Calculated properties

Task: estimate the PBE+D3(BJ) result for Ti2SSe3 (space group P3m1) (remark: without LO-TO splitting).
Answer: ω_max(Γ) 357 cm^-1